Simulation summary

Au1 Ba2 N1 (space group R-3m), N-site Ge, 1 of 13 replaced | r2SCAN meta-GGA | net spin moment of the cell: 1 μB | largest spin moment on one atom: 0.461 μB
tetragonal Ba<sub>8</sub>AgAs<sub>5</sub> (space group I-4, No. 82), substitutional Ge impurity at the As site (site 1 of 2), 10% Ge doping | DFT (PBEsol) | net spin moment of the cell: 1 μB
hexagonal zinc telluride (space group P6<sub>3</sub>mc, No. 186), substitutional Fe impurity at the Zn site, 5.56% Fe doping | r2SCAN+rVV10 | net spin moment of the cell: 4 μB | largest spin moment on one atom: 3.415 μB
Rb2CaNiF6 (space group Fm-3m), Ga substituting for Ni, 1 in 4 | r2SCAN meta-GGA | net spin moment of the cell: 5 μB | largest spin moment on one atom: 1.518 μB
alpha-uranium trioxide (space group P-3m1, No. 164), substitutional P impurity at the O site (2-fold site), 1/27 substitution | r2SCAN meta-GGA | net spin moment of the cell: 1 μB | largest spin moment on one atom: 0.400 μB
monoclinic Cu<sub>3</sub>InO<sub>6</sub> (space group C2/m, No. 12), substitutional Au impurity at the Cu site (4-fold site), 1/9 substitution | r2SCAN meta-GGA (remark: doubtful: two programs disagree under PBEsol) | net spin moment of the cell: 11.81 μB
orthorhombic copper metasilicate (space group Pmma, No. 51), substitutional Au impurity at the Cu site, 1/6 substitution | r2SCAN meta-GGA (remark: not the ground state) | net spin moment of the cell: 4 μB | largest spin moment on one atom: 0.724 μB
In3Al4AsSb6 (space group R3m), neutral In vacancy (next to 1 As and 3 Sb), 42-atom cell | PBEsol0 (remark: doubtful) | net spin moment of the cell: 0.000 μB | largest spin moment on one atom: 0.288 μB
rhombohedral Ba<sub>3</sub>W<sub>2</sub>O<sub>9</sub> (space group R-3c, No. 167), substitutional Al impurity at the W site, 1/4 substitution | DFT (PBEsol) | net spin moment of the cell: 3 μB | largest spin moment on one atom: 0.532 μB
ilmenite-type zinc metagermanate, substitutional Fe impurity at the Ge site, 1/8 substitution | rSCAN | net spin moment of the cell: 2 μB | largest spin moment on one atom: 1.871 μB
tetragonal cerium fluorosulfide (space group P4/nmm, No. 129), neutral F vacancy defect, supercell size: 24 atoms | HSE06 hybrid DFT | net spin moment of the cell: 8.832 μB
trigonal Se (space group P3121), Mo substituting for Se, 3.7% Mo | DSH (remark: doubtful) | net spin moment of the cell: 2 μB | largest spin moment on one atom: 1.786 μB